Formula & Space group & Case & Theory & Remark & Result \\
\hline
TiCo2Sn & P4/mmm & (110) surface, 8.7 Å film & v2-sregTM & - & N(E) within ~0.2 eV of E$_{F}$ 0.550 states/eV per atom; near-E$_{F}$ spin polarization 22.22 % \\
CuHf$_{3}$C & Cmcm, no. 63 & (110) surface, 12.6 Å thin film & DFT (PBEsol) & - & N(E) within ~0.2 eV of E$_{F}$ 0.635 states/eV per atom \\
Zn$_{4}$Pt$_{5}$Fe & P4/mmm, no. 123 & - & DFT (PBEsol) & - & N(E) within ~0.2 eV of E$_{F}$ 0.371 states/eV per atom; near-E$_{F}$ spin polarization -32.12 %; maximum site-projected spin moment 3.036 Bohr magnetons \\
CrTa$_{5}$ & Cmmm, no. 65 & - & HISS+SOC & - & N(E) within ~0.2 eV of E$_{F}$ 0.860 states/eV per atom \\
SnAgNi$_{2}$ & - & film, in (100) orientation,, ~9 Å thick ({0001} of the parent hexagonal lattice), outermost Sn replaced by Bi & DFT (PBEsol) & - & N(E) within ~0.2 eV of E$_{F}$ 0.658 states/eV per atom \\
Sn$_{3}$IrLa$_{3}$Ge$_{2}$ & P$\bar{6}$2m, no. 189 & - & mBEEF & - & N(E) within ~0.2 eV of E$_{F}$ 0.548 states/eV per atom \\
CuAu & Pm$\bar{3}$m, no. 221 & (110) surface, 10.8 Å thin film & hybrid DFT (HSE06) & - & N(E) within ~0.2 eV of E$_{F}$ 0.212 states/eV per atom \\
Sc4PdNi3 & R-3m & (10-10) surface, 3.9 Å film & DFT (LDA) & - & N(E) within ~0.2 eV of E$_{F}$ 0.726 states/eV per atom \\
Sc$_{2}$SbTe & R3m, no. 160 & (11$\bar{2}$0) surface, 8.1 Å thin film & HSEsol & - & N(E) within ~0.2 eV of E$_{F}$ 0.361 states/eV per atom \\
Pd$_{2}$Ge & I4/mmm, no. 139 & (100) surface, 13.9 Å thin film & MGGAC & - & N(E) within ~0.2 eV of E$_{F}$ 0.404 states/eV per atom \\
AlZn$_{2}$Au$_{2}$ & - & film, in (010) orientation,, approximately 14 Å thick, indexed in the unit cell of the ordered structure & DFT (r2SCAN) & - & N(E) within ~0.2 eV of E$_{F}$ 0.348 states/eV per atom \\
AuPdCa$_{2}$ & P2$_{1}$/m, no. 11 & (010) surface, 8.9 Å thin film & MS0 & - & N(E) within ~0.2 eV of E$_{F}$ 0.462 states/eV per atom \\
Ga$_{6}$Y & P4/nbm, no. 125 & (101) surface, 4.6 Å thin film & DFT (r2SCAN) & doubtful & N(E) within ~0.2 eV of E$_{F}$ 0.571 states/eV per atom \\
Co$_{2}$Se$_{3}$ & - & film, in (0001) orientation,, thickness ≈ 10 Å, Mn substituted for the outermost Co & hybrid DFT (HSE06) & doubtful: the cells may differ in a second way, such as a distortion that only some of them made, so their differences needn't come from the stated change & N(E) within ~0.2 eV of E$_{F}$ 0.168 states/eV per atom \\
Mg4RhNi & P4/mmm & (110) surface, 4.4 Å film & DFT (r2SCAN) & - & N(E) within ~0.2 eV of E$_{F}$ 0.611 states/eV per atom \\
Ru$_{2}$SrGeAs & I4mm, no. 107 & (100) surface, 8.5 Å thin film & DFT (LDA) & - & N(E) within ~0.2 eV of E$_{F}$ 0.831 states/eV per atom \\
CuPdLa$_{2}$O$_{6}$ & - & film, in (11$\bar{2}$0) orientation,, film thickness ~8 Å & TM & - & N(E) within ~0.2 eV of E$_{F}$ 0.225 states/eV per atom; near-E$_{F}$ spin polarization 45.86 %; maximum site-projected spin moment 0.225 Bohr magnetons \\
Ru3Pt2Ni & Cm & (010) surface, 4.1 Å film & HSE03 & - & N(E) within ~0.2 eV of E$_{F}$ 0.592 states/eV per atom; near-E$_{F}$ spin polarization 16.50 %; maximum site-projected spin moment 1.318 Bohr magnetons \\
Hf2Sn & - & (001) film, about 14 Å thick & DFT (LDA) & - & N(E) within ~0.2 eV of E$_{F}$ 1.207 states/eV per atom \\
MnP-type PtSi & - & (001) surface, 11.8 Å thin film & DFT (r2SCAN) & - & N(E) within ~0.2 eV of E$_{F}$ 0.261 states/eV per atom \\
YbAl3 & Pm-3m & (111) surface, 9.7 Å film & hybrid DFT (HSE06) & - & N(E) within ~0.2 eV of E$_{F}$ 0.568 states/eV per atom \\
Al$_{2}$CuRu & Fm$\bar{3}$m, no. 225 & (110) surface, 8.4 Å thin film & r2SCAN+SOC & - & N(E) within ~0.2 eV of E$_{F}$ 0.395 states/eV per atom \\
Au$_{2}$Nb & P6/mmm, no. 191 & - & r2SCAN+SOC & - & N(E) within ~0.2 eV of E$_{F}$ 0.281 states/eV per atom; ⟨v$_{F}$⟩ 6.668 10⁵ m/s \\
Rh$_{2}$BaGe$_{2}$ & I4/mmm, no. 139 & - & BEEF-vdW & - & N(E) within ~0.2 eV of E$_{F}$ 0.272 states/eV per atom \\